{"formula": "K2NaCl3", "sg": "P-3m1, no. 164", "case": "-1.5% biaxial strain in the (0001) plane", "xc": "GW (G₀W₀@LDA)", "calculated band gap [eV]": 8.09}
{"formula": "LiPO3 (lithium metaphosphate)", "sg": "R3m, no. 160", "xc": "PBE+D3(BJ)", "remark": "doubtful", "lattice constant c [Å]": 8.556}
{"formula": "10H-silicon carbide", "sg": "P3m1, no. 156", "case": "-2% uniaxial strain along [0001]", "xc": "DFT (PBEsol)", "mean transverse strain [%]": 0.209}
{"formula": "Na2Zn2CSe", "sg": "P4mm", "case": "+2.4% uniaxial strain along [001], other dimensions held", "xc": "HSE06@PBE", "calculated band gap [eV]": 1.16}
{"formula": "MgZn5O6", "sg": "P-3m1, no. 164", "case": "-3% uniaxial strain along [11-20]", "xc": "WC", "volume [Å³/atom]": 9.5}
{"formula": "defect chalcopyrite mercury gallium selenide", "sg": "I-4, no. 82", "case": "-2% biaxial strain in the (001) plane", "xc": "DFT (PBEsol)", "hole mass (harmonic mean over directions) [m_e]": 0.203, "energy relative to the unstrained cell [meV/atom]": 3.160, "mean in-plane stress, positive in tension [GPa]": -0.932}
{"formula": "La2GaAlO6", "sg": "P4/mmm, no. 123", "xc": "DFT (PBE)", "formation energy [eV/atom]": -2.96}
{"formula": "CrTi2HfN4", "sg": "Pmmm, no. 47", "case": "-2% biaxial strain in the (001) plane", "xc": "DFT (PBEsol)", "net magnetic moment [μB/atom]": 0.21}